Formula  System  Method  Remark  Result
amorphous In-Ga-Zn oxide (In:Ga:Zn = 1:3:6)  Zn atom (bonded to 4 O at 1.90 to 2.04 Å) (the lower in coupling of 2 such), defect-free, quenched sample 1  r2SCAN with semicore states  such values missed their lab check; a learned potential made the glass  C_Q(⁶⁷Zn) 24.9 MHz
the reaction CH2OH* → HCHO* + H* on Rh(211)  -  RPBE//rev-vdW-DF2  -  energy barrier for the surface reaction from the adsorbed initial state 0.68 eV
pseudomorphic Ta overlayer on bare TiN(111)-Ti  -  DFT (PBEsol)  the same calculation in r2SCAN+rVV10 missed its lab check on wetting; the slab's magnetism may be an artefact  incremental formation energy per atom of layer 1 vs. unstrained bulk metal (negative values indicate wetting) 0.33 eV; energy per atom to add ML 2, referenced to strain-free bulk metal 0.02 eV; energy per atom to add ML 3, referenced to strain-free bulk metal 0.12 eV; change in surface energy on adding the first monolayer, relative to the bulk metal 0.67 J m⁻²; mean adatom binding energy in the first ML, gas-phase atom reference (positive = bound) 8.61 eV
Al/Rh-terminated RhAl(110) with an adlayer of I atoms  1.01 nm² cell  r2SCAN+rVV10//rev-vdW-DF2  not checked against measurements  mean energy of formation per adsorbate from I2(g) at 1.0 per nm² -2.23 eV; mean energy of formation per adsorbate from I2(g) at 2.0 per nm² -2.22 eV; mean energy of formation per adsorbate from I2(g) at 3.0 per nm² -2.25 eV; mean energy of formation per adsorbate from I2(g) at 4.0 per nm² -2.30 eV; mean energy of formation per adsorbate from I2(g) at 4.9 per nm² -2.06 eV; mean energy of formation per adsorbate from I2(g) at 5.9 per nm² -1.91 eV
gaseous Fe(acac)2⁺  sextet, cation of: bis(acetylacetonato)iron  r2SCAN-D4//ωB97X-D3(BJ)  -  ΔE_el(sextet → quartet) 0.03 eV
gaseous Si(NMe2)(OH)  name: (dimethylamido)(hydroxo)silicon  binary-encounter-Bethe (BEB) theory on Hartree-Fock orbitals with an ωB97M-V threshold  not checked against measurements  k_ion (Maxwellian electrons, k_BT = 2 eV) 4.6e-16 m³/s; k_ion (Maxwellian electrons, k_BT = 3 eV) 3.1e-15 m³/s; k_ion (Maxwellian electrons, k_BT = 5 eV) 1.8e-14 m³/s; k_ion (Maxwellian electrons, k_BT = 10 eV) 8.7e-14 m³/s
hydroxylated SiO2(101) in the α-cristobalite phase with 4.9 single (Q³) silanol sites per nm²  reaction O-[C3H9Si]* + MoO2Cl2 → O-MoOCl2(O[C3H9Si])* at a full inhibitor layer of (dimethylamino)trimethylsilane (bound by SiMe3(NMe2) + H* → SiC3H9* + C2H7N; 2.5 per nm²), less one molecule per cell,, 1.63 nm² cell, gas at 10 Pa  transition-state theory on HSE06-D3(BJ)//r2SCAN+rVV10  not checked against measurements; the product can fall back, so it assumes a further step that takes 1 s; with estimated vibrations  common logarithm of the net per-site reaction rate in s⁻¹ at 250 °C, competition from other reactions ignored -15.2; common logarithm of the net per-site reaction rate in s⁻¹ at 400 °C, competition from other reactions ignored -12.0; common logarithm of the net per-site reaction rate in s⁻¹ at 550 °C, competition from other reactions ignored -10.7
gas-phase dissociative ionization e⁻ + SiMe3(vinyl) → SiMe2(vinyl)⁺ + CH3 + 2 e⁻  -  r2SCAN-D4//ωB97X-D3(BJ)  not checked against measurements  thermochemical threshold at 0 K 9.77 eV
an isolated pair of neutral Kr and Sr atoms  lowest electronic state found, the interaction energy over the bare nuclei's repulsion  scalar-relativistic r2SCAN  not checked against measurements  screening function at an interatomic distance of 0.7 Å 0.0244; screening function at an interatomic distance of 0.8 Å 0.0176; screening function at an interatomic distance of 0.9 Å 0.0131; screening function at an interatomic distance of 1 Å 0.00997; screening function at an interatomic distance of 1.1 Å 0.00760; screening function at an interatomic distance of 1.2 Å 0.00585
N on O's site in amorphous InGaZnO4 of low density (5.53 g/cm³)  at an O site originally bonded to Zn at 2.07 Å, In at 2.09 Å, In at 2.15 Å, Zn at 2.17 Å, Fermi level at the conduction band minimum, against ½N2 and ½O2  r2SCAN meta-GGA  a learned potential made the glass; not checked against measurements, and a related check on crystals missed; one site in one model  formation energy in charge state +1 5.54 eV; formation energy in charge state -1 4.24 eV
a shorted capacitor of wurtzite AlN (0001) between Ru(0001) electrodes  6 cation planes thick, hcp Ru strained to fit the film, abrupt single-domain model  TASK on r2SCAN+rVV10 geometries  the same calculation in HSE06 missed its lab check; the film is so thin that its interfaces distort its middle; sensitive to the k-mesh  electron barrier height for polarization directed away from the interface 3.90 eV; n-type Schottky barrier with polarisation pointing towards the interface 4.02 eV; hole Schottky barrier height with polarization pointing away from the interface 2.12 eV; p-type SBH (polarization into the interface) 1.99 eV
rhombohedral barium titanate  carbon atom occupying a titanium lattice site  DD-RSH-CAM  a charge may not be stable; the carriers may be the host's own  lowest stable charge state -2 e